Computed values

Q: What does r2SCAN meta-GGA give for tetragonal RbClF$_4$ (P4/m) (window: 50 400)?
A: The position of the strongest Raman peak between 50 and 400 cm⁻¹ is 76 1/cm, the scattering efficiency S of the strongest band at Raman shifts from 50 to 400 cm⁻¹ is 461.3 10⁻⁹ per cm and steradian, the total Raman efficiency S$_{tot}$ in the 50–400 cm⁻¹ window without LO lines is 616.9 10⁻⁹ per cm and steradian, the area fraction of the most intense Raman band in the 50–400 cm⁻¹ range among all bands above 50 cm⁻¹ (excluding longitudinal modes) is 59 % and the highest Γ-point phonon frequency without LO–TO splitting is 527 1/cm.